Simulation summary

When BrHIY (P63mc) (P = 1 GPa) is calculated with HSE06+D3, the theoretical lowest direct bandgap is 4.277 eV.

When Mg4ZnS5 (R3m) is calculated with TASK, the theoretical lowest direct bandgap is 4.427 eV.

When HgZnS2 (Pna21) (+2% biaxial strain in the (001) plane, other dimensions held) is calculated with DD-r²SCANH, the theoretical lowest direct bandgap is 1.868 eV.

We ran HSE06 on Pb5S2Se3 (I4/mmm) and found that its theoretical lowest direct bandgap is 0.779 eV and its hole eff. mass (directional harmonic avg.) is 0.140 m_0.

We ran DD-RSH-CAM on CoSiV (F-43m) (+0.8% (001) biaxial strain) and found that its theoretical lowest direct bandgap is 1.502 eV.

We ran r2SCAN on TlRbSe (F-43m) and found that its theoretical lowest direct bandgap is 1.795 eV.

We ran HSE06 on Br6Cs2MgSr (Fm-3m) and found that its theoretical lowest direct bandgap is 5.220 eV.

Measurements on unstrained Ag2S4SiZn (monoclinic, Pc) find a band gap of 3.28 eV (direct). We ran HSE06 on Ag2S4SiZn (Pc) (uniaxial ε_[001] = -3%, ε⊥ = 0) and found that its theoretical lowest direct bandgap is 3.143 eV, its strain energy is 5.497 meV atom⁻¹ and its uniaxial tensile stress (negative in compression) is -2.777 GPa.

When Al7NP3As3 (R3m) is calculated with WC, the theoretical lowest direct bandgap is 0.288 eV.

We ran HSE06 on NaBiSe2 (R-3m) and found that its theoretical lowest direct bandgap is 1.896 eV.

Experiment gives unstrained SiC (3C, F-43m) a smallest direct gap of 5.8 eV (X5v-X1c critical point transition, assigned with band calculation, reflectivity). When SiC (Imm2) (+0.75% biaxial strain in the (010) plane) is calculated with HSE06, the theoretical lowest direct bandgap is 2.553 eV.

When AlAs2Ga2P (P3m1) is calculated with evGW0@r²SCAN, the theoretical lowest direct bandgap is 2.244 eV.